Calculated properties

When V_O–F complex near the a-HfO2/a-Al2O3 interface (1.9 Å deep in a-Al2O3, measured from interface 1) is calculated with HISS (remark: one site in one model; not checked against measurements), the binding energy (positive if bound) relative to a free F atom (charge +1 before and after) is 7.40 eV and the binding energy (positive if bound) relative to a free F atom (Fermi level at the CBM of amorphous HfO2) is 5.18 eV.

We ran r2SCAN on an O vacancy with added F near the interface of amorphous Al2O3 on β-Ga2O3(-201) (1.0 Å into the amorphous Al2O3 from interface 2) (remark: one site in one model; a lower structure may be missing; not checked against measurements) and found that its binding energy (positive if bound) relative to a free F atom (Fermi level at the VBM of β-Ga2O3) is 3.56 eV, its binding energy (positive if bound) relative to a free F atom (Fermi level at mid-gap of β-Ga2O3) is 5.07 eV and its binding energy (positive if bound) relative to a free F atom (Fermi level at the CBM of β-Ga2O3) is 6.58 eV.

When an N vacancy with added F near the Al2O3/GaN(0001) interface (d = 1.5 Å into GaN, interface 1: Ga-polar GaN(0001)/Al2O3) is calculated with r2SCAN (remark: one site in one model; the defect moves or rebonds away from this site; includes a wider rearrangement of the stack; its depth differs with its charge; not checked against measurements), the binding energy (positive if bound) relative to a free F atom (Fermi level at the CBM of GaN) is 4.30 eV.

When F at a regular Si–Si bond near the interface of SiO2 on Si0.5Ge0.5(001) held at the Si lattice constant by strain (in the Si0.5Ge0.5, 1.6 Å away from interface 1) is calculated with r2SCAN (remark: one site in one model; the passivant doesn't stay bonded at the defect; its depth differs with its charge; not checked against measurements), the binding energy (positive if bound) relative to a free F atom (charge 0 before and after) is 3.76 eV.